* HfSnS$_4$ [P$\bar{4}$m2, No. 115]: DFT-PBE (remark: doubtful) near-Fermi-level density of states (DOS, window half-width ≈ 0.2 eV) 0.096 states/eV per atom